Simulation summary

cubic Mg1 Se4 Zn3 (#215), tin substitutional on selenium, ordered phase of the alloy | r²SCAN with HSE06 band edges | E_ZPL (electron capture, initial charge +1) 1.53 eV | relaxation energy E_rel (electron capture, initial charge +1) 0.96 eV | ⟨ħω⟩ (e⁻ capture, initial q = +1) 17 meV | lower bound on the HR factor for electron capture at charge +1 58.0 | classical activation energy for non-radiative electron capture by a centre of charge +1 0.09 eV | emission linewidth at room temperature for electron capture by the +1 charge state 0.53 eV